HSE06-D3(BJ)//r2SCAN+rVV10 run on w-CoO(0001) with a bridging OH density of 5.7 × 10¹⁴ cm⁻² (Co native oxide model), reaction O-H* + Hf(NEtMe)4 → O-Hf(NEtMe)3* + HNEtMe (Hf(NEtMe)4 = tetrakis(ethylmethylamido)hafnium), supercell area of 1.40 nm² (remark: r2SCAN+rVV10 missed its lab check on barriers) finished: ETS relative to the separated reactants = -2.11 eV
r2SCAN+rVV10 run on a-Al₂O₃ with a surface OH coverage of 7.2 per nm², reaction O-H* + AlMe2(OiPr) → O-AlMe2* + iPrOH (AlMe2(OiPr) = isopropoxodimethylaluminium), supercell area of 1.11 nm² (remark: this method missed its lab check on barriers; an unconfirmed saddle; one patch of a glass that a learned potential made; the slab has a lower form) finished: ETS relative to the separated reactants = -2.41 eV
optB88-vdW//r2SCAN+rVV10 run on bare copper(110), reaction Hf(NMe2)4 → C8H23HfN4* + H* (by C-H scission; Hf(NMe2)4 = tetrakis(dimethylamido)hafnium) at a full inhibitor layer of butanethiol (bound by BuSH → C4H9S* + ½ H2; 5.6 per nm²), supercell area of 1.08 nm² (remark: not checked against measurements; a surface atom is drawn up, over an unknown barrier; from a constrained structure, not a true saddle; the inhibitors move aside, over an unknown barrier) finished: ETS relative to the separated reactants = 2.80 eV, activation energy Ea referenced to the adsorbed state = 3.58 eV
rev-vdW-DF2//r2SCAN+rVV10 run on bare Ru(0001), reaction Ta(NMe2)5 → Ta(NMe2)4* + NMe2* (Ta(NMe2)5 = pentakis(dimethylamido)tantalum) at a full inhibitor layer of (dimethylamino)trimethylsilane (bound by SiMe3(NMe2) → SiC5H14N* + ½ H2; 1.9 per nm²), less one molecule per cell,, 1.57 nm² cell (remark: not checked against measurements; an unconfirmed saddle) finished: ETS relative to the separated reactants = -0.13 eV, activation energy Ea referenced to the adsorbed state = 1.03 eV, ΔETS = ETS(with inhibitor) − ETS(without inhibitor), best site on each surface = 1.46 eV
rev-vdW-DF2//r2SCAN+rVV10 run on bare Mo(110), reaction Hf(NMe2)4 → C8H23HfN4* + H* (by C-H scission; Hf(NMe2)4 = tetrakis(dimethylamido)hafnium) at a full inhibitor layer of acetylacetone (enol) (bound by Hacac → C5H7O2* + ½ H2; 3.3 per nm²), less one molecule per cell,, 1.54 nm² cell (remark: not checked against measurements; from a constrained structure, not a true saddle) finished: ETS relative to the separated reactants = 0.22 eV, activation energy Ea referenced to the adsorbed state = 0.88 eV, ΔETS = ETS(with inhibitor) − ETS(without inhibitor), best site on each surface = 3.04 eV
r2SCAN+rVV10 run on amorphous SiO2 with 4.1 OH per nm², reaction [C2H2N3]* + MoCl5 → Cl* + [C2H2N3]MoCl4 at a full inhibitor layer of 1,2,4-triazole (bound by triazole + OH* → C2H2N3* + H2O; 3.4 per nm²), 1.45 nm² cell (remark: not checked against measurements; one patch of a glass that a learned potential made; the slab has a lower form) finished: ETS relative to the separated reactants = -0.18 eV, activation energy Ea referenced to the adsorbed state = 1.33 eV, energy of the adsorbed products relative to the separated reactants = -0.52 eV, E(separated products) − E(separated reactants) = 0.29 eV
ωB97M-V//r2SCAN+rVV10 run on a-Si₃N₄ with an areal density of 4.3 per nm² for NH₂ and 4.3 per nm² for NH, reaction [C4H11N]* + HfCl4 → [C4H11N]·HfCl4* at a full inhibitor layer of butylamine (bound by BuNH2 → C4H11N*; 1.7 per nm²), supercell area of 1.16 nm² (remark: not checked against measurements; an unconfirmed saddle; its edge-sharing tetrahedra may be unusually reactive; one patch of a glass that a learned potential made; the reference layer relaxed to a lower form; the slab has a lower form) finished: ETS relative to the separated reactants = -0.95 eV, activation energy Ea referenced to the adsorbed state = 1.64 eV
ωB97M-V//r2SCAN+rVV10 run on a-HfO₂ with a surface OH coverage of 6.7 per nm², reaction O-H* + HfCp(NMe2)3 → O-Hf(C5H5)(NMe2)2* + HNMe2 (HfCp(NMe2)3 = (cyclopentadienyl)tris(dimethylamido)hafnium) at a full inhibitor layer of pyrrole (bound by pyrrole + OH* → C4H4N* + H2O; 3.3 per nm²), supercell area of 1.19 nm² (remark: not checked against measurements; one patch of a glass that a learned potential made) finished: ETS relative to the separated reactants = 0.78 eV, activation energy Ea referenced to the adsorbed state = 1.96 eV, ΔETS = ETS(with inhibitor) − ETS(without inhibitor), best site on each surface = 2.59 eV
optB88-vdW//r2SCAN+rVV10 run on bare tungsten(110), reaction Mo(CO)6 → Mo(CO)5* + CO* at a full inhibitor layer of trichloro(propyl)silane (bound by Si(nPr)Cl3 → SiC3H7* + 3 Cl*; 1.3 per nm²), supercell area of 1.48 nm² (remark: not checked against measurements; an unconfirmed saddle; the inhibitors move aside, over an unknown barrier) finished: ETS relative to the separated reactants = -2.36 eV, activation energy Ea referenced to the adsorbed state = 0.30 eV, ΔETS = ETS(with inhibitor) − ETS(without inhibitor), best site on each surface = 2.14 eV
r2SCAN+rVV10 run on clean (100) surface of TiN, reaction [C5H7O2]* + Mo(PhEt)2 → [C5H7O2]Mo(PhEt)* + PhEt (Mo(PhEt)2 = bis(ethylbenzene)molybdenum) at a full inhibitor layer of acetylacetone (enol) (bound by Hacac → C5H7O2* + ½ H2; 3.4 per nm²), less one molecule per cell,, supercell area of 1.78 nm² (remark: not checked against measurements; from a constrained structure, not a true saddle) finished: ETS relative to the separated reactants = 2.36 eV
r2SCAN+rVV10 run on amorphous SiC:H with a hydrogen content of 42 at.% (simulation cell Si₄₀C₄₄H₆₀), reaction Si-CH3 + HCl → Si-Cl + CH4 of one molecule with one Si-CH3 bond, at one 1.89 Å bond picked for a low product, with the attacked Si bonded to 4 C, and the leaving C to 3 H and 1 Si at angles of 104°, 109° and 122° to the bond (remark: barely checked against measurements; the glass is a bond-switching model; probably about 0.2 eV too low, to judge by coupled cluster on molecules; the highest of 2 saddles) finished: transition-state energy relative to the gas-phase molecule and pristine glass = 1.32 eV, reaction barrier measured from the molecule's most stable state beside the bond = 1.66 eV
r2SCAN on r2SCAN+rVV10 geometries run on Si₅₂N₅₆H₁₆ model of Si-rich a-SiN:H with 13% hydrogen content, reaction Si-N + HF → Si-F + H-N of one molecule with one Si-N bond, single representative site, d(Si–N) = 1.75 Å, attacked Si coordination: 1 H + 3 N, leaving N coordination: 3 Si, ∠Si–N–Si = 108° and 125° to the breaking bond (remark: barely checked against measurements; the glass is a bond-switching model; probably about 0.2 eV too low, to judge by coupled cluster on molecules; the attacked bond doesn't fully break) finished: transition-state energy relative to the gas-phase molecule and pristine glass = 0.80 eV, reaction barrier measured from the molecule's most stable state beside the bond = 1.16 eV
RPBE//r2SCAN+rVV10 run on bare C54-TiSi2(001), reaction HfCp2Me2 → Hf(C5H5)2Me* + Me* (with further changes of bonds; HfCp2Me2 = bis(cyclopentadienyl)dimethylhafnium), 1.57 nm² cell (remark: r2SCAN+rVV10 missed its lab check on barriers; a lower path may exist; the slab has a lower form) finished: ETS relative to the separated reactants = 1.09 eV
rev-vdW-DF2//r2SCAN+rVV10 run on H/Si(001)-(2×1) with unrebonded SB-type steps, reaction SiH3(g) + H* → SiH4(g) (abstraction by a radical) at a surface Si atom at a step's edge, surface supercell of 4.73 nm² (remark: r2SCAN+rVV10 missed its lab check on barriers; a barrierless path may exist) finished: ETS relative to separated reactants = -0.23 eV, reverse reaction barrier relative to the adsorbed product state = 0.54 eV
rev-vdW-DF2 on r2SCAN+rVV10 geometries run on hydrogenated amorphous silicon carbon nitride (SiCN:H) with 39 at.% H (model composition Si₃₆N₂₂C₂₈H₅₄), reaction Si-H + HBr → Si-Br + H2 of one molecule with one Si-H bond, 3 typical bonds, averaged (remark: barely checked against measurements; the glass is a bond-switching model; probably about 0.2 eV too low, to judge by coupled cluster on molecules) finished: transition-state energy relative to the gas-phase molecule and pristine glass = 0.78 eV, reaction barrier measured from the molecule's most stable state beside the bond = 1.26 eV
rev-vdW-DF2 on r2SCAN+rVV10 geometries run on Si₄₀O₄₀N₁₈C₁₀H₁₄ model of amorphous SiOCN with 11 at.% hydrogen, reaction Si-O + NH3 → Si-NH2 + H-O of one molecule with one Si-O bond, for one representative 1.64 Å Si–O bond, attacked Si coordinated by 4 O, leaving O by 2 Si, Si–O–Si angle 114° (remark: barely checked against measurements; the glass is a bond-switching model; probably about 0.2 eV too low, to judge by coupled cluster on molecules; the search may have missed a lower form) finished: transition-state energy relative to the gas-phase molecule and pristine glass = 1.80 eV, reaction barrier measured from the molecule's most stable state beside the bond = 2.08 eV
r2SCAN+rVV10 run on amorphous MoO3 with 4.1 OH per nm² (a model of molybdenum's native oxide), reaction O-H* + Ru(dmpd)2 → O-Ru(dmpd)* + Hdmpd (Ru(dmpd)2 = bis(2,4-dimethylpentadienyl)ruthenium), 1.46 nm² cell (remark: this method missed its lab check on barriers; from a constrained structure, not a true saddle; one patch of a glass that a learned potential made) finished: ETS relative to the separated reactants = -0.05 eV
HSE06-D3(BJ)//r2SCAN+rVV10 run on hydroxylated monoclinic ZrO₂ (1̄11) surface with a bridging OH density of 4.5 nm⁻², reaction [C4H9S]* + Ru(EtCp)2 → EtCp* + [C4H9S]Ru(EtCp)* (Ru(EtCp)2 = bis(ethylcyclopentadienyl)ruthenium) at a full inhibitor layer of butanethiol (bound by BuSH + OH* → C4H9S* + H2O; 3.0 per nm²), less one molecule per cell,, supercell area of 1.33 nm² (remark: not checked against measurements; from a constrained structure, not a true saddle) finished: ETS relative to the separated reactants = 0.95 eV, activation energy Ea referenced to the adsorbed state = 2.26 eV
r2SCAN on r2SCAN+rVV10 geometries run on P-doped silica glass (PSG, atomic P/Si = 1/8, Si₃₂P₄O₇₄ supercell), reaction P-O + HF → P-F + H-O of one molecule with one P-O bond, 3 typical bonds, averaged (remark: barely checked against measurements; the glass is a bond-switching model; probably about 0.2 eV too low, to judge by coupled cluster on molecules; the H passes by way of another atom; at some sites a higher saddle may lie on the way) finished: transition-state energy relative to the gas-phase molecule and pristine glass = 1.01 eV, reaction barrier measured from the molecule's most stable state beside the bond = 1.42 eV
PBE0-D3(BJ) on r2SCAN+rVV10 geometries run on a-La₂Si₂O₇, reaction Si-O + H2O → Si-OH + H-O of one molecule with one Si-O bond, for one 1.59 Å Si–O bond chosen for a low-energy transition state, attacked Si bonded to 4 O, leaving O bonded to 1 Si and 2 La at 105° and 141° to that bond (remark: barely checked against measurements; a learned potential made the glass; other bonds change too; probably about 0.2 eV too low, to judge by coupled cluster on molecules; the search is unsure in glasses with a metal; the attacked bond doesn't fully break; a higher saddle may lie on the way) finished: transition-state energy relative to the gas-phase molecule and pristine glass = 0.18 eV
optB88-vdW//r2SCAN+rVV10 run on amorphous Ta2O5 with 4.7 OH per nm², reaction O-H* + Hf(NMe2)4 → O-Hf(NMe2)3* + HNMe2 (Hf(NMe2)4 = tetrakis(dimethylamido)hafnium) at a full inhibitor layer of aniline (bound by aniline + OH* → C6H6N* + H2O; 3.9 per nm²), less one molecule per cell,, 1.27 nm² cell (remark: not checked against measurements; from a constrained structure, not a true saddle; one patch of a glass that a learned potential made; the slab has a lower form; the top may be a constrained point on the way into the layer) finished: ETS relative to the separated reactants = -1.01 eV